Re at the Σ5 (310)[001] symmetric tilt grain boundary in fcc Cu, substituting for Cu 3.3 Å from the boundary plane, one solute atom per 0.81 nm²; r2SCAN (remark: this method missed its lab check); energy change on moving the solute from a substitutional site in bulk Cu to the segregation site -0.16 eV
interfacial Sc in the Cu(111)/N-TiN(111) coincidence interface (N-terminated TiN), Cu replaced by a solute atom 0.5 Å from the interface, coverage one solute per 0.66 nm², 4 and 3 surface cells matched, relative rotation 30°, TiN strained -2.4% and -2.4%; r2SCAN (remark: not checked against measurements; an idealized interface, with no sites tried inside the TiN; the two sides sheared, so it depends on the coverage); energy change on moving the solute from a substitutional site in bulk Cu to the segregation site -2.46 eV